Crystal; System; Functional; Remark; Result
Al vacancy close to the Si3N4/Al0.25Ga0.75N interface for the two polar orientations of Al0.25Ga0.75N; 5.8 Å from interface 1 toward the Al0.25Ga0.75N bulk, metal-polar (0001) Al0.25Ga0.75N/Si3N4 boundary, bonds to 4 N; HSE06; "one site in one model; this method missed its lab check"; "vertical transition level relative to the valence band maximum of Al0.25Ga0.75N, q = -1 → -2 2.38 eV; relaxation energy after the vertical transition from charge -1 to -2 0.73 eV; vertical transition level relative to the valence band maximum of Al0.25Ga0.75N, q = -2 → -1 1.07 eV; relaxation energy after the vertical transition from charge -2 to -1 0.58 eV; mass-weighted displacement ΔQ between charge states -1 and -2 2.7 amu^½ Å"
Ga on Al's site near the interface of Al2O3 on Al0.25Ga0.75N(0001); 4.8 Å into the amorphous Al2O3 from interface 1, the Ga face, (0001), of Al0.25Ga0.75N against Al2O3, at a site bonded to 4 O; HSE06; "one site in one model; one charge is only metastable; the glass itself may hold the carrier; this method missed its lab check; includes rebonding"; "vertical transition level relative to the valence band maximum of Al0.25Ga0.75N, q = -1 → 0 1.85 eV; relaxation energy after the vertical transition from charge -1 to 0 2.34 eV; mass-weighted displacement ΔQ between charge states 0 and -1 5.1 amu^½ Å"